Computed values

We ran r²SCAN+U on MnFeP₂O₇ in Pc and found that its V/N is 17.2 A^3/atom.
When NiGa₃ in Cmmm is calculated with r2SCAN, the formation energy from the elements is -0.23 eV/atom.